TiWMoCo (Imm2) by HSE06 -> DOS within ~0.2 eV of E$_{F}$ 0.564 states/eV per atom, DOS spin polarization near E$_{F}$ 28.21 %, highest spin moment of any atom 1.938 μ_B